Computed values

## pair of neutral Li and W atoms in vacuum, zero of energy at infinitely separated atoms, lowest electronic state obtained
scalar-relativistic CCSD(T) results
remark: not checked against measurements; lacks spin-orbit coupling, which matters here
two-body interaction energy at 0.7 Å separation: 122.0 eV
two-body interaction energy at 0.8 Å separation: 75.17 eV
two-body interaction energy at 0.9 Å separation: 46.85 eV
two-body interaction energy at 1 Å separation: 29.38 eV
two-body interaction energy at 1.1 Å separation: 18.64 eV
two-body interaction energy at 1.2 Å separation: 12.10 eV

## an isolated pair of neutral Be and Si atoms, lowest electronic state found, relative to the separate atoms
scalar-relativistic PBE0 results
remark: not checked against measurements
two-body interaction energy at 0.25 Å separation: 930.4 eV
two-body interaction energy at 0.3 Å separation: 658.8 eV
two-body interaction energy at 0.35 Å separation: 474.7 eV
two-body interaction energy at 0.4 Å separation: 346.1 eV
two-body interaction energy at 0.45 Å separation: 255.4 eV
two-body interaction energy at 0.5 Å separation: 191.0 eV

## pair of neutral Ca and In atoms in vacuum, zero of energy at infinitely separated atoms, lowest electronic state obtained
scalar-relativistic r2SCAN results
remark: not checked against measurements
two-body interaction energy at 2 Å separation: 3.774 eV
two-body interaction energy at 2.2 Å separation: 1.456 eV
two-body interaction energy at 2.4 Å separation: 0.237 eV
two-body interaction energy at 2.6 Å separation: -0.338 eV
two-body interaction energy at 2.8 Å separation: -0.546 eV

## pair of neutral Mn and Cd atoms in vacuum, zero of energy at infinitely separated atoms, lowest electronic state obtained
scalar-relativistic Hartree-Fock results
remark: not checked against measurements
two-body interaction energy at 2.2 Å separation: 2.580 eV
two-body interaction energy at 2.4 Å separation: 1.567 eV
two-body interaction energy at 2.6 Å separation: 0.909 eV
two-body interaction energy at 2.8 Å separation: 0.554 eV
two-body interaction energy at 3 Å separation: 0.361 eV

## pair of neutral Mg and Sc atoms in vacuum, zero of energy at infinitely separated atoms, lowest electronic state obtained
scalar-relativistic CCSD(T) results
remark: not checked against measurements; less sure, as one determinant describes the pair poorly
two-body interaction energy at 1 Å separation: 72.51 eV
two-body interaction energy at 1.1 Å separation: 49.33 eV
two-body interaction energy at 2.4 Å separation: 1.236 eV
two-body interaction energy at 2.6 Å separation: 0.923 eV
two-body interaction energy at 2.8 Å separation: 0.367 eV

## pair of neutral He and Si atoms in vacuum, zero of energy at infinitely separated atoms, lowest electronic state obtained
scalar-relativistic ωB97M-V results
remark: not checked against measurements
two-body interaction energy at 0.6 Å separation: 66.53 eV
two-body interaction energy at 0.7 Å separation: 39.56 eV
two-body interaction energy at 0.8 Å separation: 23.72 eV
two-body interaction energy at 0.9 Å separation: 14.40 eV
two-body interaction energy at 1 Å separation: 8.889 eV
two-body interaction energy at 1.1 Å separation: 5.614 eV

## an isolated pair of neutral Kr atoms, lowest electronic state found, relative to the separate atoms
scalar-relativistic PBE0 results
remark: the same calculation in r2SCAN missed its lab check on noble gases' repulsion below 80 eV
two-body interaction energy at 0.3 Å separation: 8294.6 eV
two-body interaction energy at 0.35 Å separation: 5617.7 eV
two-body interaction energy at 0.4 Å separation: 3896.1 eV
two-body interaction energy at 0.45 Å separation: 2793.6 eV
two-body interaction energy at 0.5 Å separation: 2079.2 eV
two-body interaction energy at 0.6 Å separation: 1146.7 eV

## an isolated pair of neutral Br and Ba atoms, lowest electronic state found, relative to the separate atoms
scalar-relativistic LDA results
remark: not checked against measurements
two-body interaction energy at 0.3 Å separation: 11246.4 eV
two-body interaction energy at 0.35 Å separation: 7655.4 eV
two-body interaction energy at 0.4 Å separation: 5253.8 eV
two-body interaction energy at 0.45 Å separation: 3719.6 eV
two-body interaction energy at 0.5 Å separation: 2731.5 eV
two-body interaction energy at 0.6 Å separation: 1579.8 eV

## pair of neutral Mo and Sb atoms in vacuum, zero of energy at infinitely separated atoms, lowest electronic state obtained
scalar-relativistic CCSD(T) results
remark: not checked against measurements; less sure, as one determinant describes the pair poorly
two-body interaction energy at 1.6 Å separation: 21.95 eV

## pair of neutral Al and Ta atoms in vacuum, zero of energy at infinitely separated atoms, lowest electronic state obtained
scalar-relativistic CCSD(T) results
remark: not checked against measurements; lacks spin-orbit coupling, which matters here; less sure, as one determinant describes the pair poorly
two-body interaction energy at 2 Å separation: 0.512 eV

## pair of neutral H and Se atoms in vacuum, zero of energy at infinitely separated atoms, lowest electronic state obtained
scalar-relativistic Hartree-Fock results
remark: not checked against measurements
two-body interaction energy at 0.25 Å separation: 439.9 eV
two-body interaction energy at 0.3 Å separation: 288.8 eV
two-body interaction energy at 0.35 Å separation: 200.2 eV
two-body interaction energy at 0.4 Å separation: 145.1 eV
two-body interaction energy at 0.45 Å separation: 108.4 eV
two-body interaction energy at 0.5 Å separation: 82.58 eV

## pair of neutral Be and Te atoms in vacuum, zero of energy at infinitely separated atoms, lowest electronic state obtained
scalar-relativistic r2SCAN results
remark: not checked against measurements
two-body interaction energy at 0.125 Å separation: 9499.0 eV
two-body interaction energy at 0.15 Å separation: 6936.3 eV
two-body interaction energy at 0.2 Å separation: 4098.9 eV
two-body interaction energy at 0.25 Å separation: 2589.3 eV
two-body interaction energy at 0.3 Å separation: 1709.8 eV
two-body interaction energy at 0.35 Å separation: 1180.7 eV

## pair of neutral In and I atoms in vacuum, zero of energy at infinitely separated atoms, lowest electronic state obtained
scalar-relativistic CCSD(T) results
remark: not checked against measurements
two-body interaction energy at 0.8 Å separation: 748.6 eV
two-body interaction energy at 0.9 Å separation: 478.1 eV
two-body interaction energy at 1 Å separation: 302.8 eV
two-body interaction energy at 1.1 Å separation: 193.1 eV
two-body interaction energy at 1.2 Å separation: 124.9 eV
two-body interaction energy at 1.3 Å separation: 82.03 eV

## pair of neutral Mg and Cd atoms in vacuum, zero of energy at infinitely separated atoms, lowest electronic state obtained
scalar-relativistic PBE0 results
remark: not checked against measurements
two-body interaction energy at 0.5 Å separation: 1108.0 eV
two-body interaction energy at 0.6 Å separation: 631.7 eV
two-body interaction energy at 0.7 Å separation: 386.0 eV
two-body interaction energy at 0.8 Å separation: 248.2 eV
two-body interaction energy at 0.9 Å separation: 160.9 eV
two-body interaction energy at 1 Å separation: 103.0 eV

## pair of neutral B and Si atoms in vacuum, zero of energy at infinitely separated atoms, lowest electronic state obtained
scalar-relativistic MP2 results
remark: not checked against measurements
two-body interaction energy at 1.3 Å separation: 4.637 eV
two-body interaction energy at 1.5 Å separation: -0.686 eV
two-body interaction energy at 1.6 Å separation: -2.073 eV

## an isolated pair of neutral Mg and Si atoms, lowest electronic state found, relative to the separate atoms
scalar-relativistic Hartree-Fock results
remark: not checked against measurements
two-body interaction energy at 0.8 Å separation: 105.3 eV
two-body interaction energy at 0.9 Å separation: 68.58 eV
two-body interaction energy at 1 Å separation: 46.99 eV
two-body interaction energy at 1.1 Å separation: 33.59 eV
two-body interaction energy at 1.2 Å separation: 24.75 eV
two-body interaction energy at 1.3 Å separation: 18.56 eV

## an isolated pair of neutral Sb and Pb atoms, lowest electronic state found, relative to the separate atoms
scalar-relativistic LDA results
remark: not checked against measurements; lacks spin-orbit coupling, which matters here
two-body interaction energy at 2 Å separation: 1.434 eV
two-body interaction energy at 2.2 Å separation: -1.723 eV
two-body interaction energy at 2.4 Å separation: -2.875 eV

## pair of neutral Si and Sr atoms in vacuum, zero of energy at infinitely separated atoms, lowest electronic state obtained
scalar-relativistic MP2 results
remark: not checked against measurements
two-body interaction energy at 1.2 Å separation: 52.26 eV
two-body interaction energy at 1.3 Å separation: 35.03 eV
two-body interaction energy at 1.4 Å separation: 23.61 eV
two-body interaction energy at 1.5 Å separation: 16.06 eV
two-body interaction energy at 1.6 Å separation: 11.03 eV
two-body interaction energy at 1.8 Å separation: 5.344 eV

## pair of neutral H and Ti atoms in vacuum, zero of energy at infinitely separated atoms, lowest electronic state obtained
scalar-relativistic LDA results
remark: not checked against measurements
two-body interaction energy at 0.25 Å separation: 371.0 eV
two-body interaction energy at 0.3 Å separation: 254.8 eV
two-body interaction energy at 0.35 Å separation: 178.5 eV
two-body interaction energy at 0.4 Å separation: 127.0 eV
two-body interaction energy at 0.45 Å separation: 91.70 eV
two-body interaction energy at 0.5 Å separation: 67.25 eV

## an isolated pair of neutral Y and W atoms, lowest electronic state found, relative to the separate atoms
scalar-relativistic CCSD(T) results
remark: not checked against measurements; lacks spin-orbit coupling, which matters here; less sure, as one determinant describes the pair poorly
two-body interaction energy at 2 Å separation: -0.829 eV
two-body interaction energy at 2.2 Å separation: -1.674 eV

## pair of neutral C and As atoms in vacuum, zero of energy at infinitely separated atoms, lowest electronic state obtained
scalar-relativistic Hartree-Fock results
remark: not checked against measurements
two-body interaction energy at 0.125 Å separation: 9444.3 eV
two-body interaction energy at 0.15 Å separation: 6806.0 eV
two-body interaction energy at 0.2 Å separation: 3870.5 eV
two-body interaction energy at 0.25 Å separation: 2432.6 eV
two-body interaction energy at 0.3 Å separation: 1653.4 eV
two-body interaction energy at 0.35 Å separation: 1167.0 eV

## pair of neutral V and Zn atoms in vacuum, zero of energy at infinitely separated atoms, lowest electronic state obtained
scalar-relativistic r2SCAN results
remark: not checked against measurements
two-body interaction energy at 0.25 Å separation: 7524.8 eV
two-body interaction energy at 0.3 Å separation: 4861.1 eV
two-body interaction energy at 0.35 Å separation: 3319.3 eV
two-body interaction energy at 0.4 Å separation: 2367.3 eV
two-body interaction energy at 0.45 Å separation: 1661.2 eV
two-body interaction energy at 0.5 Å separation: 1167.0 eV

## pair of neutral F and Tl atoms in vacuum, zero of energy at infinitely separated atoms, lowest electronic state obtained
scalar-relativistic r2SCAN results
remark: not checked against measurements; lacks spin-orbit coupling, which matters here
two-body interaction energy at 0.9 Å separation: 136.8 eV
two-body interaction energy at 1 Å separation: 85.83 eV
two-body interaction energy at 1.1 Å separation: 53.25 eV
two-body interaction energy at 1.2 Å separation: 31.73 eV
two-body interaction energy at 1.3 Å separation: 17.47 eV
two-body interaction energy at 1.4 Å separation: 8.409 eV

## pair of neutral O and Tc atoms in vacuum, zero of energy at infinitely separated atoms, lowest electronic state obtained
scalar-relativistic MP2 results
remark: not checked against measurements
two-body interaction energy at 1.3 Å separation: 0.036 eV
two-body interaction energy at 1.4 Å separation: -3.098 eV
two-body interaction energy at 1.5 Å separation: -4.548 eV

## pair of neutral Ge and Br atoms in vacuum, zero of energy at infinitely separated atoms, lowest electronic state obtained
scalar-relativistic r2SCAN results
remark: not checked against measurements
two-body interaction energy at 0.25 Å separation: 11325.4 eV
two-body interaction energy at 0.3 Å separation: 7341.4 eV
two-body interaction energy at 0.35 Å separation: 4884.1 eV
two-body interaction energy at 0.4 Å separation: 3410.8 eV
two-body interaction energy at 0.45 Å separation: 2440.2 eV
two-body interaction energy at 0.5 Å separation: 1777.0 eV

## an isolated pair of neutral C and K atoms, lowest electronic state found, relative to the separate atoms
scalar-relativistic PBE0 results
remark: not checked against measurements
two-body interaction energy at 0.35 Å separation: 790.2 eV
two-body interaction energy at 0.4 Å separation: 569.3 eV
two-body interaction energy at 0.45 Å separation: 425.4 eV
two-body interaction energy at 0.5 Å separation: 327.9 eV
two-body interaction energy at 0.6 Å separation: 203.2 eV
two-body interaction energy at 0.7 Å separation: 122.7 eV

## pair of neutral Cu and Ru atoms in vacuum, zero of energy at infinitely separated atoms, lowest electronic state obtained
scalar-relativistic CCSD(T) results
remark: not checked against measurements; less sure, as one determinant describes the pair poorly
two-body interaction energy at 1 Å separation: 122.0 eV
two-body interaction energy at 1.1 Å separation: 75.78 eV
two-body interaction energy at 1.2 Å separation: 46.96 eV
two-body interaction energy at 1.5 Å separation: 11.13 eV

## an isolated pair of neutral Mg and Os atoms, lowest electronic state found, relative to the separate atoms
scalar-relativistic ωB97M-V results
remark: not checked against measurements; lacks spin-orbit coupling, which matters here
two-body interaction energy at 0.9 Å separation: 169.0 eV
two-body interaction energy at 1 Å separation: 107.5 eV
two-body interaction energy at 1.1 Å separation: 68.68 eV
two-body interaction energy at 1.2 Å separation: 44.39 eV
two-body interaction energy at 1.3 Å separation: 29.34 eV
two-body interaction energy at 1.4 Å separation: 20.00 eV

## an isolated pair of neutral V and Hg atoms, lowest electronic state found, relative to the separate atoms
scalar-relativistic PBE0 results
remark: not checked against measurements
two-body interaction energy at 0.3 Å separation: 10231.4 eV
two-body interaction energy at 0.35 Å separation: 6830.7 eV
two-body interaction energy at 0.4 Å separation: 4665.1 eV
two-body interaction energy at 0.45 Å separation: 3284.6 eV
two-body interaction energy at 0.5 Å separation: 2381.8 eV
two-body interaction energy at 0.6 Å separation: 1320.5 eV

## an isolated pair of neutral F and S atoms, lowest electronic state found, relative to the separate atoms
scalar-relativistic r2SCAN results
remark: not checked against measurements
two-body interaction energy at 0.35 Å separation: 952.1 eV
two-body interaction energy at 0.4 Å separation: 683.4 eV
two-body interaction energy at 0.45 Å separation: 509.5 eV
two-body interaction energy at 0.5 Å separation: 392.3 eV
two-body interaction energy at 0.6 Å separation: 237.7 eV
two-body interaction energy at 0.7 Å separation: 132.4 eV

## pair of neutral Li and F atoms in vacuum, zero of energy at infinitely separated atoms, lowest electronic state obtained
scalar-relativistic PBE0 results
remark: not checked against measurements
two-body interaction energy at 1.2 Å separation: -3.648 eV

## pair of neutral Se and Br atoms in vacuum, zero of energy at infinitely separated atoms, lowest electronic state obtained
scalar-relativistic ωB97M-V results
remark: not checked against measurements
two-body interaction energy at 2.2 Å separation: -2.333 eV